Computed values

* bcc Mo(001) / Cu-terminated θ-CuAl2(001) junction, bottom-to-top order, 4:1 surface-cell match, maximum strain 2.5%, 45° twist between close-packed rows of successive crystals: r2SCAN (remark: an idealized interface; a layer is distorted or partly rebuilt; a lower structure may exist) nearest-neighbour Mo–Al distance from the lower Mo to the upper CuAl2 2.66 Å, nearest-neighbour Mo–Cu distance from the lower Mo to the upper CuAl2 2.65 Å